DFT results

Si: silicon with 2 Pt and 2 H added, in charge state −2, structure f5dfc7; PBEsol; energy from the start: -0.23 eV